CuInSe₂(110) covered by cubic CdS(110)
functional: r2SCAN+rVV10
work of separation: 1.11 J/m²
shortest distance across: 2.25 Å
interface dipole: 0.00251 eV

Bi₂GeTe₄(0001) covered by PbSe(111)
functional: r2SCAN+rVV10
work of separation: 0.346 J/m²
shortest distance across: 3.46 Å
interface dipole: -0.177 eV

SrAl₄O₇(100) covered by hexagonal NbN(101̄0)
functional: r2SCAN+rVV10
remark: this method failed a lab check: work of separation
work of separation: 0.811 J/m²

Fm-3m PbS(110) on I-42d CuInSe2(110)
functional: r2SCAN+rVV10
work of separation: 0.865 J/m²
shortest distance across: 2.32 Å
interface dipole: -0.793 eV

B₆O(101̄1) covered by Cr₃C₂(001)
functional: r2SCAN+rVV10
remark: this method failed a lab check: work of separation
work of separation: 3.80 J/m²

AgScSe₂(101̄0) covered by KBr(100)
functional: r2SCAN+rVV10
work of separation: 0.252 J/m²
shortest distance across: 2.70 Å
interface dipole: -1.19 eV

RbTbS₂(101̄4) covered by ZrS₃(001)
functional: r2SCAN+rVV10
work of separation: 0.312 J/m²
shortest distance across: 3.33 Å
interface dipole: 0.265 eV

TaP(103) covered by Cu(111)
functional: r2SCAN+rVV10
work of separation: 2.89 J/m²
shortest distance across: 2.22 Å
contact potential: -0.0453 eV

Fm-3m LiF(100) on R-3m YOF(0001)
functional: r2SCAN+rVV10
work of separation: 0.351 J/m²
shortest distance across: 1.93 Å
interface dipole: -0.507 eV

cubic ZnS(110) covered by Y₂GeO₅(201̄)
functional: r2SCAN+rVV10
work of separation: 0.689 J/m²
shortest distance across: 1.88 Å
interface dipole: -0.761 eV

tetragonal PbTiO₃(100) covered by Li₂S(110)
functional: r2SCAN+rVV10
work of separation: 1.12 J/m²
shortest distance across: 2.06 Å
interface dipole: 0.683 eV

NaF(100) covered by K(100)
functional: r2SCAN+rVV10
remark: this method failed a lab check: work of separation
work of separation: 0.0939 J/m²

GaS(0001) covered by Na₂Se(111)
functional: r2SCAN+rVV10
work of separation: 0.209 J/m²
shortest distance across: 2.97 Å
interface dipole: -0.236 eV

RbHgF₃(100) covered by VTc(100)
functional: r2SCAN+rVV10
remark: this method failed a lab check: work of separation
work of separation: 4.33 J/m²

DyCl₃(021) covered by MgBr₂(0001)
functional: r2SCAN+rVV10
work of separation: 0.113 J/m²
shortest distance across: 3.62 Å
interface dipole: 0.0137 eV

La₂Si₂O₇(001) covered by BeAl₂O₄(100)
functional: r2SCAN+rVV10
work of separation: 2.00 J/m²
shortest distance across: 1.78 Å
interface dipole: 0.513 eV